Simulation summary

- Cr₄O₃F₉ (space group P1): r2SCAN+U 45 component of the elastic stiffness tensor in Voigt notation 5.3 GPa, 46 component of the elastic stiffness tensor in Voigt notation -3.5 GPa, 56 component of the elastic stiffness tensor in Voigt notation -33.8 GPa
- Sc3Mn2RuGe3 (space group Amm2): DFT-r2SCAN g(E_F) 0.54 per eV per atom
- Nb₂Mn₂₁B₆ (space group Fm3̄m): DFT-r2SCAN ω_p 1.15 eV, square root of the mean-square Fermi velocity 0.95 ×10⁵ m/s, λ × ρ_0 39.4 ×10⁻¹⁶ Ω m², degree of spin polarization of the current -12 %
- BaAgGaF₆ (space group P312): DFT-r2SCAN 11 component of the elastic stiffness tensor in Voigt notation 83.4 GPa, 12 component of the elastic stiffness tensor in Voigt notation 68.4 GPa, 13 component of the elastic stiffness tensor in Voigt notation 43.2 GPa, 33 component of the elastic stiffness tensor in Voigt notation 55.0 GPa, 44 component of the elastic stiffness tensor in Voigt notation 24.4 GPa, 15 component of the elastic stiffness tensor in Voigt notation 5.5 GPa
- BaSr₂In₂Sb₄ (space group C2/m): r2SCAN+rVV10 mean atomic volume 34 Å3/atom
- low-temperature orthorhombic La₂CuO₄: DFT-r2SCAN net magnetic moment μ 0.0 Bohr magnetons per atom
- ordered CaRh₂Sn₁.₅Ge₀.₅ (space group P4̄m2): DFT-r2SCAN B_0 109 GPa
- Sr₂MgAsP (space group Cmc2₁): r2SCAN+rVV10 electron effective mass m_n* (density of states) 0.49 m_e, effective density of states for electrons at room temperature 8.6e+18 cm^-3, energy separation to the next conduction band 0.79 eV, effective mass (holes) 1.1 m_e, valence band DOS mass 1.2 m_e, hole effective density of states (Nv) at room temperature 3.3e+19 cm^-3
- inverse Heusler Fe₂RuGe: DFT-r2SCAN shortest Fe–Fe bond length 2.54 angstrom, distance between the nearest iron and germanium atoms 2.54 angstrom, distance between the nearest iron and ruthenium atoms 2.54 angstrom
- MgHf₂C (space group P6₃/mmc): DFT-r2SCAN width of the hyperbolic region 0.00 eV, absorptive part ε_2 of the interband dielectric function averaged from 800 to 2500 nm 20
- bcc Al: DFT-r2SCAN reflectance (λ = 450 nm) 95 %, reflectance (λ = 550 nm) 95 %, reflectance (λ = 633 nm) 95 %, reflectance (λ = 650 nm) 95 %
- Nb5Ga3 (space group I4/mcm): DFT-r2SCAN average Bader volume of Nb 16.5 Å^3, average Bader volume of Ga 17.4 Å^3
- SrZrTeO₆ (space group P3̄1c): r2SCAN shifted to the HSE06 gap direct optical absorption onset E_onset at 1 μm⁻¹ 5.33 eV, computed absorption onset relative to the band gap 0.52 eV, direct optical absorption onset E_onset at 10 μm⁻¹ 5.77 eV, direct-transition absorption coefficient α(589 nm) 0.00 per μm, η_max of an ideal 0.5 μm thick solar cell (direct transitions only) 0.0 %
- C₆H₆CdN₁₀O₂S (space group P1̄): r2SCAN+rVV10 ∂E_g/∂p 42.5 meV/GPa, computed volumetric deformation potential of the energy gap -0.65 eV, computed slope of the minimum direct gap vs. ln(V/V_0) -0.55 eV, bulk modulus B 15.4 GPa
- Mo2Fe3Si (space group P63/mmc): DFT-r2SCAN σ_abs/V for a small spherical nanoparticle in water at λ = 400–700 nm 10 μm²/μm³, σ_abs/V for a small spherical nanoparticle in water at λ = 700–1350 nm 3.6 μm²/μm³
- Ti₇Ni₆ (space group R3̄m): DFT-r2SCAN B_0 164 GPa